Computed values

formula & symmetry & functional & result \\
\hline
Heusler Co2FeGa & - & r2SCAN & mass per unit volume 8.86 g/cm³; energy above the convex hull of competing phases -14 meV/atom; atomisation energy per atom 4.49 eV/atom; D(EF) 0.34 per eV per atom \\
F7V2 & C2/c, No. 15 & r2SCAN+U & mass per unit volume 3.03 g/cm³; energy above the convex hull of competing phases 7 meV/atom \\
AgAlSiSe4 & I-4 & r2SCAN+rVV10 & mass per unit volume 4.55 g/cm³; energy above the convex hull of competing phases 6 meV/atom; atomisation energy per atom 3.84 eV/atom \\
Mo3Ti5 & C2/m, No. 12 & r2SCAN+rVV10 & mass per unit volume 6.82 g/cm³; energy above the convex hull of competing phases 42 meV/atom; atomisation energy per atom 5.37 eV/atom; D(EF) 1.07 per eV per atom \\